Calculated properties

At the HISS level, a tin substitutional on lanthanum in hexagonal lanthanum(III) oxide (total magnetic moment 1 μB for q = 0 and 0 μB for q = -1) (remark: one charge is never the lowest (negative U); such values missed their lab check) shows an emission bandwidth at 0 K for electron capture by a center of charge 0 of 0.55 eV.
At the harmonic transition-state theory on r²SCAN+rVV10//rev-vdW-DF2 level, the NiCl2* + H* → NiCl* + HCl* step on Si-terminated NiSi2(111) bearing a H precoverage of 7.8 atoms per nm² (slab cell with a surface area of 1.15 nm²) (remark: the same calculation in rev-vdW-DF2 missed its lab check on clean surfaces' barriers; an adsorbed state may be short-lived; the layer rearranges into a higher form than its reference, and a lower one may exist) shows a log₁₀(k_−1/s⁻¹), reverse step, per site with θ = 1 for each reacting adsorbate, T = 300 °C of 4.8.